First-principles data

With r²SCAN, we obtain for the Ti_Al + H_i defect complex in RuAl (No. 221) (CsCl structure type, 108-site supercell model, r = 1.90 Å, 2 common host neighbors, H next to 2 Ru and 1 Al) a nearest H–Ru separation of 1.68 Å.